{"compound": "the reaction SiH2Cl2* → SiHCl2* + H* on Si-terminated NbSi2(10-12) precovered with 5.2 I per nm²", "system": "1.53 nm² cell", "method": "harmonic transition-state theory on r²SCAN+rVV10//rev-vdW-DF2", "remark": "the same calculation in rev-vdW-DF2 missed its lab check on clean surfaces' barriers; the layer rearranges into a higher form than its reference, and a lower one may exist; the barrier may be far too high, as the top wasn't joined to the reactant; any barrier to entering the layer is left out; no saddle, as the path falls straight to the products", "log10 of the probability of reaction per impinging gas molecule at 300 °C, provided the layer does not block it": -3.5}
{"compound": "reaction Ni(iPr-amd)2* → Ni(iPr-amd)* + iPr-amd* on Al/Ni-terminated NiAl(110) precovered with 7.3 CH3 per nm²", "system": "1.64 nm² cell, iPr-amd: N,N'-diisopropylacetamidinate", "method": "harmonic transition-state theory on RPBE//rev-vdW-DF2", "remark": "the barrier may be too high, as the path starts above the reactants' lowest state; only an estimate, as no saddle converged; may be too fast, as any rise to the separated fragments isn't counted", "log10 of the probability of reaction per impinging gas molecule at 300 °C, provided the layer does not block it": -48.3}
{"compound": "reaction Al(C2H5)3* → Al(C2H5)2* + C2H5* on Al-terminated RuAl(100) precovered with 1.9 PF3 per nm²", "system": "simulation cell of 1.07 nm² in the surface plane", "method": "harmonic transition-state theory on optB88-vdW//rev-vdW-DF2", "remark": "the same calculation in rev-vdW-DF2 missed its lab check on clean surfaces' barriers; no saddle, and the path may rise further; may be too fast, as any rise to the separated fragments isn't counted", "log10 of the probability of reaction per impinging gas molecule at 300 °C, provided the layer does not block it": 0.0}
{"compound": "elementary step Ru(dmpd)2* → Ru(CH3C(CH2)CHC(CH2)CH2)(dmpd)* + H* on CO-precovered Ru(10-15) (5.9 CO/nm²)", "system": "1.69 nm² cell, dmpd: 2,4-dimethylpentadienyl", "method": "harmonic transition-state theory on RPBE//rev-vdW-DF2", "remark": "any barrier to entering the layer is left out; may be too fast, as any rise to the separated fragments isn't counted", "log10 of the probability of reaction per impinging gas molecule at 300 °C, provided the layer does not block it": -20.0}
{"compound": "the reaction Rh(acac)3* → Rh(acac)2* + acac* on Rh(211) precovered with 1.1 acac per nm²", "system": "1.78 nm² cell, acac: acetylacetonate", "method": "harmonic transition-state theory on RPBE//rev-vdW-DF2", "remark": "any barrier to entering the layer is left out; DFT didn't follow the whole path; may be too fast, as any rise to the separated fragments isn't counted", "log10 of the probability of reaction per impinging gas molecule at 300 °C, provided the layer does not block it": -31.1}
{"compound": "dissociation of adsorbed CH3CH(CH3)OH into adsorbed CH3CH(CH3)O and H on CH2CHCHCH2-precovered Mo(110) (1.8 CH2CHCHCH2 per nm²)", "system": "simulation cell of 1.12 nm² in the surface plane", "method": "harmonic transition-state theory on optB88-vdW//rev-vdW-DF2", "remark": "the same calculation in rev-vdW-DF2 missed its lab check on clean surfaces' barriers; the layer has a lower arrangement that the search missed; any barrier to entering the layer is left out; may be too fast, as any rise to the separated fragments isn't counted", "log10 of the probability of reaction per impinging gas molecule at 300 °C, provided the layer does not block it": 0.0}
{"compound": "reaction Ni(CH2CHCH2)(Cp)* → Ni(Cp)* + CH2CHCH2* on Ni-terminated δ-Ni2Si(100) (axes b < a < c) precovered with 7.6 H per nm²", "system": "simulation cell of 1.05 nm² in the surface plane", "method": "harmonic transition-state theory on r²SCAN+rVV10//rev-vdW-DF2", "remark": "the same calculation in rev-vdW-DF2 missed its lab check on clean surfaces' barriers; the layer rearranges into a higher form than its reference, and a lower one may exist; close to its periodic image, so may depend on the cell's size; a lower path may have been missed; only an estimate, as no saddle converged; may be too fast, as any rise to the separated fragments isn't counted", "log10 of the probability of reaction per impinging gas molecule at 300 °C, provided the layer does not block it": 0.0}
{"compound": "the reaction Ir(hfac)(CO)2* → Ir(CO)2* + hfac* on Ir(111) precovered with 7.4 Si per nm²", "system": "1.61 nm² cell, hfac: hexafluoroacetylacetonate", "method": "harmonic transition-state theory on RPBE//rev-vdW-DF2", "remark": "only an estimate, as no saddle converged; may be too fast, as any rise to the separated fragments isn't counted", "log10 of the reactive sticking probability at 300 °C": -10.9}
{"compound": "elementary step SiH2Cl2* → SiH2Cl* + Cl* on CoSi(100) (Co/Si termination, CH2CHCH2 precoverage 3.4 nm⁻²)", "system": "simulation cell of 1.17 nm² in the surface plane", "method": "harmonic transition-state theory on optB88-vdW//rev-vdW-DF2", "remark": "the same calculation in rev-vdW-DF2 missed its lab check on clean surfaces' barriers; the saddle has no imaginary mode on a rigid slab; the layer rearranges into a higher form than its reference, and a lower one may exist", "log10 of the probability of reaction per impinging gas molecule at 300 °C, provided the layer does not block it": -0.2}
{"compound": "reaction NiCp(NO)* → Ni(cyclo[CCHCHCHCH])(NO)* + H* on Ni/Si-terminated NiSi(111) precovered with 4.3 I per nm²", "system": "simulation cell of 1.16 nm² in the surface plane", "method": "harmonic transition-state theory on rev-vdW-DF2", "remark": "this method missed its lab check on clean surfaces' barriers; the barrier may be too high, as the path starts above the reactants' lowest state; the layer rearranges into a higher form than its reference, and a lower one may exist; may be too fast, as any rise to the separated fragments isn't counted", "log10 of the probability of reaction per impinging gas molecule at 300 °C, provided the layer does not block it": -4.9}
{"compound": "the reaction Al(CH3)2Cl* → Al(CH3)Cl* + CH3* on Al-terminated Al3Ti(110) precovered with 8.6 Br per nm²", "system": "1.4 nm² cell", "method": "harmonic transition-state theory on optB88-vdW//rev-vdW-DF2", "remark": "the same calculation in rev-vdW-DF2 missed its lab check on clean surfaces' barriers; the layer has a lower arrangement that the search missed; counts from the reactant's rearranged layer; the top may be too high, as its layer is in a higher form than the reactant's; may include a further rebuilding of the surface; a lower path, on which other bonds change too, may exist; only an estimate, as no saddle converged; may be too fast, as any rise to the separated fragments isn't counted", "log10 of the probability of reaction per impinging gas molecule at 300 °C, provided the layer does not block it": -44.2}
{"compound": "the reaction W(CH3)6* → W(CH3)5* + CH3* on Si-terminated tetragonal WSi2(112) precovered with 6.4 Cl per nm²", "system": "1.24 nm² cell", "method": "harmonic transition-state theory on RPBE//rev-vdW-DF2", "remark": "the layer has a lower arrangement that the search missed; the surface itself rearranges; the layer rearranges into a higher form than its reference, and a lower one may exist; may include a further rebuilding of the surface; any barrier to entering the layer is left out; no saddle, as the path falls straight to the products; may be too fast, as any rise to the separated fragments isn't counted; further bonds break past the saddle", "log10 of the probability of reaction per impinging gas molecule at 300 °C, provided the layer does not block it": -16.1}
{"compound": "CoSi2(111) surface reaction Si2Cl6* → SiCl2SiCl3* + Cl* (Si-terminated slab, 16.1 at./nm² of preadsorbed Si)", "system": "simulation cell of 1.12 nm² in the surface plane", "method": "harmonic transition-state theory on RPBE//rev-vdW-DF2", "remark": "may be too fast, as any rise to the separated fragments isn't counted", "log10 of the reactive sticking probability at 300 °C": -19.3}
{"compound": "dissociation of MoO2Cl2* into MoO2Cl* and Cl* on the Si-terminated (112) surface of tetragonal MoSi2 precovered with 4.8 Cl atoms/nm²", "system": "simulation cell of 1.24 nm² in the surface plane", "method": "harmonic transition-state theory on RPBE//rev-vdW-DF2", "remark": "the surface itself rearranges; the layer rearranges into a higher form than its reference, and a lower one may exist; no saddle, as the path falls straight to the products; may be too fast, as any rise to the separated fragments isn't counted", "log10 of the probability of reaction per impinging gas molecule at 300 °C, provided the layer does not block it": -9.2}
{"compound": "elementary step CuI* → Cu* + I* on the Al-terminated θ-CuAl2(001) surface pre-covered with 6.2 C2H5 per nm²", "system": "simulation cell of 1.46 nm² in the surface plane", "method": "harmonic transition-state theory on r²SCAN+rVV10//rev-vdW-DF2", "remark": "the same calculation in rev-vdW-DF2 missed its lab check on clean surfaces' barriers; the layer has a lower arrangement that the search missed; the barrier may be too high, as the path starts above the reactants' lowest state; the saddle has no imaginary mode on a rigid slab; the surface itself rearranges", "log10 of the probability of reaction per impinging gas molecule at 300 °C, provided the layer does not block it": 0.0}
{"compound": "the reaction RhCl3* → RhCl2* + Cl* on Si-terminated MnP-type RhSi(011) (axes b < a < c) precovered with 7.6 Cl per nm²", "system": "1.58 nm² cell", "method": "harmonic transition-state theory on r²SCAN+rVV10//rev-vdW-DF2", "remark": "the same calculation in rev-vdW-DF2 missed its lab check on clean surfaces' barriers; the layer rearranges into a higher form than its reference, and a lower one may exist; any barrier to entering the layer is left out; may be too fast, as any rise to the separated fragments isn't counted", "log10 of the probability of reaction per impinging gas molecule at 300 °C, provided the layer does not block it": 0.0}